copper dialuminide [I4/mcm, No. 140], randomly placed interstitial C atoms, defect-to-lattice-site ratio 2.9:100, frozen ions, orientationally averaged
functional: LDA + Kubo-Greenwood on PBEsol geometries
remark: not checked against measurements
residual resistivity: 24.8 μΩ cm
residual resistivity per defect concentration: 8.7 μΩ cm per % of sites

the reaction SiCl3OH* → SiCl3* + OH* on Si-terminated Mo3Si(110)
functional: r2SCAN+rVV10//rev-vdW-DF2
remark: the same calculation in rev-vdW-DF2 missed its lab check; the barrier may be too low, as DFT didn't follow the whole path; DFT didn't follow the whole path
activation barrier from the adsorbed reactant: 0.45 eV
energy of the transition state relative to the gas-phase reactant: -0.20 eV

(0001) facet of LaF₃, reaction La* + 3 F* + 2 HBr(g) → La vacancy + LaFBr2(g) + 2 HF(g) at a top La atom (originally bonded to 9 F), surface unit cell of 1.33 nm²
functional: RPBE//r2SCAN+rVV10
remark: r2SCAN+rVV10 missed its lab check on which materials etch
overall reaction energy per atom removed: 3.11 eV

gas-phase dissociative electron attachment e⁻ + AuMe(CNMe) → AuMe⁻ + CNMe, CNMe: methyl isocyanide
functional: r2SCAN-D4//ωB97X-D3(BJ)
remark: not checked against measurements
thermochemical threshold energy at 0 K: 1.32 eV

reaction Ti(HN(CH3)2)(N(CH3)2)2(NH2)(Cp)* → Ti(N(CH3)2)2(NH2)(Cp)* + HN(CH3)2* on N/Ti-terminated TiN(100)
functional: harmonic transition-state theory on rev-vdW-DF2
remark: this method missed its lab check on barriers
log10 of the forward rate constant in s⁻¹ (200 °C): 12.9
log10 of the forward rate constant in s⁻¹ (300 °C): 12.9
log10 of the forward rate constant in s⁻¹ (400 °C): 12.9
log10 of the backward rate constant in s⁻¹ (300 °C, per site at unit coverages): -3.7

reaction TaBr5(g) + 9/2 SiH3N(CH3)2(g) → TaSi2(s) + 9/2 CH3NCH2(g) + 5/2 SiBr2(g) + 9 H2(g)
functional: ωB97M-V with measured sublimation enthalpies and rev-vdW-DF2's formation energy of the solid
remark: this method missed its lab check
reaction enthalpy at 298 K: 7.51 eV

in-layer O interstitial defect in free-standing ML 2H-WSe₂
functional: r2SCAN+rVV10
most stable charge with Fermi level in mid gap: 0.00 e

4H-SiC(0001), with one H on each top Si atom, reaction Si-H* + MoO2Cl2 → Si-(MoO2Cl2·H)*, 0.98 nm² cell
functional: r2SCAN+rVV10
remark: on the hexagonally stacked one of this polytype's two terraces
H-Mo distance at the transition state (a bond that the reaction forms): 1.89 Å
O-Si distance at the transition state (a bond that the reaction forms): 2.13 Å
Si-H distance at the transition state (a bond that the reaction breaks): 1.70 Å
lower bound on the transition state's imaginary frequency: 192 cm-1
zero-point correction to the transition-state energy (relative to the separated reactants): -0.01 eV

Si(001)-(2×1)-H surface with SB steps (rebonded), reaction SnH4(g) + H* → SnH3* + H2(g) (exchange with a surface group; the two bonds swap partners) at a surface Si atom that is rebonded to a step, surface cell area 4.73 nm²
functional: transition-state theory on RPBE//r2SCAN+rVV10
remark: not checked against measurements; a lower path may exist
log10 of the rate of crossing the barrier in s⁻¹ (from the gas at 1 Torr, per free site, 400 °C): -14.1
log10 of the rate of crossing the barrier in s⁻¹ (from the gas at 1 Torr, per free site, 600 °C): -10.0
log10 of the rate of crossing the barrier in s⁻¹ (from the gas at 1 Torr, per free site, 800 °C): -7.4
log10 of the rate of crossing the barrier in s⁻¹ (from the gas at 1 Torr, per free site, 1000 °C): -5.5

F_O defect in a-In-Ga-O (In/Ga = 3/1), parent site O, CN = 3: Ga (1.82 Å), In (2.23 Å), In (2.24 Å)
functional: HSE
remark: a learned potential made the glass; not checked against measurements; one site in one model
reaction energy of filling the O vacancy (negative if favourable) (from ½F2, charge 0 when empty and +1 when filled, Fermi level at the conduction band minimum): -4.50 eV
reaction energy of filling the O vacancy (negative if favourable) (from ½F2, charge +2 when empty and +1 when filled, Fermi level at the conduction band minimum): -4.62 eV

β-Ga₂O₃ (space group C2/m) doped with 9.5×10²⁰ cm⁻³ Ti substituting for 2.5% of the Ga, periodically repeated neutral dopants, site with 6 O neighbors, r2SCAN lattice constants of the pristine host, no SOC
functional: TASK on r2SCAN geometries
remark: the same calculation in HSE06 missed its lab check; other states lie between the host-like edges
calculated change in the band gap on doping (between the host-like band edges): 0.089 eV

methylated amorphous SiO2 (a model of SiOCH), with 2.8 Si-CH3 and 1.4 OH per nm², reaction Ru(acac)2(CO)2 → Ru(acac)2(CO)* + CO (Ru(acac)2(CO)2 = bis(acetylacetonato)dicarbonylruthenium) at a full inhibitor layer of (dimethylamino)trimethylsilane (bound by SiMe3(NMe2) + H* → SiC3H9* + C2H7N; 0.7 per nm²), 1.45 nm² cell, gas at 10 Pa
functional: transition-state theory on HSE06-D3(BJ)//r2SCAN+rVV10
remark: not checked against measurements; one patch of a glass that a learned potential made; the slab may have a lower form; with estimated vibrations
log10 of the net rate per site in s⁻¹, ignoring competing reactions (150 °C): -15.1
log10 of the net rate per site in s⁻¹, ignoring competing reactions (250 °C): -12.7
log10 of the net rate per site in s⁻¹, ignoring competing reactions (350 °C): -11.1

WRh₃ [P6₃/mmc, No. 194], after r2SCAN structural relaxation
functional: HSE06 + Boltzmann transport with a constant mean free path
remark: the same calculation in r2SCAN missed its lab check
apparent carrier density from the size of the mean Hall coefficient at 295 K: 3.50 ×10²² cm⁻³
Hall mobility at 295 K per nm of mean free path: 1.63 cm²/(V s)

IGZO [P2/m, No. 10], tin substituting for gallium complexed with the gallium vacancy, row-ordered Ga/Zn, q = -1, S = 1/2, approximately C1 symmetry
functional: r2SCAN on HSE06 geometries
remark: this charge is never the stable one
net spin on all the Ga atoms: -0.01 electrons
net spin on all the In atoms: 0.00 electrons
net spin on all the O atoms: 0.96 electrons
net spin on all the Sn atoms: 0.00 electrons
net spin on all the Zn atoms: 0.05 electrons

the gas-phase dissociation InMe2(NH2) → InMe2 + NH2
functional: CCSD(T)//ωB97X-D3(BJ)
remark: not checked against measurements
bond dissociation energy at 0 K: 3.31 eV

the transition state of the gas-phase reaction HCl + SiH(OSiH3)3 → H2 + SiCl(OSiH3)3, singlet path; second reactant: a molecular model of a hydride; surface modeled: silica
functional: ωB97X-D3(BJ)
Si-Cl distance (forming bond): 2.64 Å
Si-Cl Mayer bond order (forming bond): 0.46

Si(110) with H termination away from the reaction site, reaction Si2H5* → SiH* + SiH4(g) (elimination from an adsorbed fragment; the group's SiH3 leaves with one of its own H atoms) at two bonded surface atoms (Ge-Si2H5 and Ge-H), surface cell area 1.25 nm²
functional: ωB97M-V//r2SCAN+rVV10 with a CCSD(T) cluster correction
remark: not checked against measurements
reaction energy (to the separated products): 2.20 eV

Cu(111) with 1.1×10¹⁴ I/cm² on its terrace, etch step *Cu + *I → CuI(g) (the Cu is an adatom, and takes I from the terrace), surface unit cell of 0.88 nm²
functional: RPBE//r2SCAN+rVV10
remark: not checked against measurements; a higher saddle may lie on the way
activation barrier: 0.03 eV
reverse barrier (from the adsorbed products): 0.14 eV
overall barrier (largest rise from any state to a later one, desorption included): 1.66 eV

Si substituting for Ni at the coincidence interface of NiAl(110) with bcc Ta(110), one solute per 0.70 nm² of interface, lattice-matched at 2:3 surface cells with a 0° twist, mismatch strain of 0.1% and 0.1% taken up by Ta
functional: GGA-PBEsol
remark: the same calculation in r2SCAN missed its lab check; an idealized interface, with no sites tried inside the Ta; a lower, rearranged form isn't counted; the conductor would break within itself first
Rice-Wang change in the work of separation per solute atom (negative if embrittling) (solute on the Ta fracture surface): -0.26 eV

clean hexagonal La₂O₃(0001), C atom (in C6H18HfN3; bonded to 3 H and N; one of 6 alike) of the adsorbed product of the step Hf(NMe2)4 → Hf(NMe2)3* + NMe2*, 0.83 nm⁻² coverage
functional: r2SCAN on r2SCAN+rVV10 geometries
remark: the product may have lower forms
Bader charge of C (ground state): 0.38 e
range of the initial-state C 1s shifts over the like atoms (highest less lowest): 0.69 eV

near-interfacial V_O in an amorphous Al₂O₃/InGaZn₄O₇ bilayer, both layers amorphous, at a depth of 0.1 Å in amorphous Al₂O₃ from interface 1, with 2 Al and 2 Zn nearest neighbors
functional: HSE
remark: one site in one model; one charge is only metastable; a nearby site is lower; a lower state of another sort isn't counted; not converged with the cell's size; a lower structure may be missing; this method missed its lab check; includes rebonding
vertical level above valence band of amorphous InGaZn4O7 (charge +1 to +2): 1.26 eV
relaxation energy after the vertical transition (charge +1 to +2): 2.01 eV
mass-weighted displacement ΔQ between the charge states (+2/+1): 12.1 amu^½ Å

SiCl₄ adsorbed on fluorinated rutile TiO₂(110) with 5.2 terminal and 5.2 bridging F per nm², associative (non-dissociative) adsorption at 0.87 nm⁻²
functional: HSE06-D3//r2SCAN+rVV10
remark: not checked against measurements; depends on the slab's thickness; the surface is metastable, as it has a lower form
adsorption energy (negative if bound): -0.53 eV

aqueous-phase rupture of the Sn–O linkage by NH₃ in a tin-oxo photoresist modeled as the cluster Sn(CH₃)(OH)₂-OSn(OH)₂CH₃, extra explicit H2O: 3, etchant: 1 mol/L, path: alternative to lowest found, mechanism: metal binds incoming group first
functional: ωB97M-V/SMD//B3LYP-D4
remark: this method missed its lab check; the metal has fewer neighbors than in many solids, so may react far more easily than its film; the metal may hold too few waters; ωB97M-V's barriers on metals are below measured ones; forms with a further bridge, which can be much lower, were left out
Gibbs energy barrier at 25 °C (largest rise from the reactants or any minimum reached first): 24.6 kJ/mol

isolated neutral Y–Ru diatomic system, most stable electronic state found, E = 0 for the dissociated atoms
functional: scalar-relativistic CCSD(T)
remark: not checked against measurements
interaction energy (1 Å apart): 183.0 eV
interaction energy (1.1 Å apart): 109.4 eV
interaction energy (1.2 Å apart): 64.98 eV
interaction energy (1.3 Å apart): 37.57 eV
interaction energy (1.4 Å apart): 20.47 eV
interaction energy (1.5 Å apart): 9.879 eV